formula  space group  system  functional  energy relative to the unstrained cell [meV/atom]  uniaxial stress, positive in tension [GPa]
SnSe2O6  Pa-3  +1.5% uniaxial strain along [001]  GGA-PBEsol  0.233  0.379